Calculated properties

Formula	Space group	Case	Theory	Remark	Result
Ca9Sn3O2	#164	neutral Ca vacancy defect (14-fold site), 28-atom cell	PBEsol	doubtful: the moment doesn't fit the electron count, so bands are partly filled on this k-mesh	total magnetization of the cell 1.875 μB; largest local magnetic moment (spin contribution) 0.052 μB
alpha-V2O5	#59	H on the O site (1-fold site), 1 in 20	PBEsol	doubtful: the moment doesn't fit the electron count, so bands are partly filled on this k-mesh	total magnetization of the cell 0.879 μB; largest local magnetic moment (spin contribution) 0.169 μB
KCuH2	#12	neutral Cu vacancy defect, 32-atom cell	r2SCAN+D3(BJ)-ATM	doubtful	total magnetization of the cell 0.332 μB; largest local magnetic moment (spin contribution) 0.070 μB
CdCN2	#166	Cr on the Cd site, 1 in 8	PBEsol+U	-	total magnetization of the cell 4.002 μB; largest local magnetic moment (spin contribution) 3.804 μB
Mg7ZnO8	#47	neutral Mg vacancy defect (site 2 of 4), 32-atom cell	r²SCAN	-	total magnetization of the cell 2 μB; largest local magnetic moment (spin contribution) 0.235 μB
MnGeCl4	#12	neutral H in an interstitial position, 36-atom cell	r2SCAN+rVV10	-	total magnetization of the cell 29 μB; largest local magnetic moment (spin contribution) 4.477 μB
SnGe8Si3	#156	P on the Ge site (site 1 of 8), 1 in 32	r²SCAN	doubtful: the moment doesn't fit the electron count, so bands are partly filled on this k-mesh	total magnetization of the cell 0.555 μB; largest local magnetic moment (spin contribution) 0.045 μB
orthorhombic BeSiN2	-	Sb on the Be site, 1 in 8	r²SCAN	-	total magnetization of the cell 1 μB
half-Heusler TiPtGe	F-43m	Zr substituting for Pt, 1 in 8	PBEsol	-	total magnetization of the cell 3.945 μB; largest local magnetic moment (spin contribution) 0.543 μB
Cs3RbCd2Pb2	#6	Tl on the Pb site (site 2 of 2), 1 in 8	SOGGA	-	total magnetization of the cell 0.999 μB; largest local magnetic moment (spin contribution) 0.092 μB
Cs3MnO3	#1	Ba on the Cs site (5-fold site), 1 in 12	PBEsol	doubtful: the moment doesn't fit the electron count, so bands are partly filled on this k-mesh	total magnetization of the cell 0.890 μB; largest local magnetic moment (spin contribution) 2.977 μB
double perovskite Sr2AlNbO6	-	Mo on the Al site, 1 in 4	PBEsol+SOC	-	total magnetization of the cell 2.99 μB; largest local magnetic moment (spin contribution) 1.823 μB; maximum absolute site-resolved orbital moment m_orb 0.050 μB
Li2HfF6	#162	neutral H in an interstitial position, 27-atom cell	WC	-	total magnetization of the cell 1.002 μB
NaLa2TlTe4	P2/m	Cd substituting for Tl, 1 in 4	r²SCAN	doubtful	total magnetization of the cell 1 μB
As2Se3	#12	Ti on the As site (6-fold site), 12.5% Ti	r²SCAN	-	total magnetization of the cell 1 μB; largest local magnetic moment (spin contribution) 0.825 μB
CdHgTe2	P3m1	Bi substituting for Te (site 4 of 6), 1 in 24	MS-B86bl	doubtful: the moment doesn't fit the electron count, so bands are partly filled on this k-mesh	total magnetization of the cell 0.673 μB; largest local magnetic moment (spin contribution) 0.109 μB
W3MoSe3Te5	Cm	Nb substituting for W (site 2 of 3), 1 in 6	r2SCAN+rVV10	doubtful: the moment doesn't fit the electron count, so bands are partly filled on this k-mesh	total magnetization of the cell 0.750 μB; largest local magnetic moment (spin contribution) 0.153 μB
CrSeI	#11	Sb on the Se site, 1 in 8	LDA	doubtful	total magnetization of the cell 23 μB; largest local magnetic moment (spin contribution) 3.323 μB
Rb2CdSe2O6	#166	Sb on the Se site, 1 in 6	r2SCAN+rVV10	-	total magnetization of the cell 1 μB; largest local magnetic moment (spin contribution) 0.181 μB
Al2S2ClBr	#8	N on the S site (site 2 of 2), 1 in 12	LDA	-	total magnetization of the cell 0.997 μB; largest local magnetic moment (spin contribution) 0.644 μB
BaZnCl4	#60	neutral native Cl interstitial, 24-atom cell	PBEsol	-	total magnetization of the cell 1 μB; largest local magnetic moment (spin contribution) 0.510 μB
ferroelectric LiTaO3	R3c	Al substituting for Li, 1 in 8	PBEsol	doubtful: the moment doesn't fit the electron count, so bands are partly filled on this k-mesh	total magnetization of the cell 0.628 μB; largest local magnetic moment (spin contribution) 0.065 μB
perovskite KNiF3	#221	Sr on the K site, 1 in 6	r²SCAN	doubtful	total magnetization of the cell 0.001 μB; largest local magnetic moment (spin contribution) 1.627 μB
K2TlFeO4	#82	Ni on the Fe site, 1 in 4	BLYP	not the ground state	total magnetization of the cell 17.93 μB; largest local magnetic moment (spin contribution) 3.818 μB